MgAgInSe3 (space group Cm)
functional: PET-OMat-S (machine-learned potential)
formation energy: -0.69 eV/atom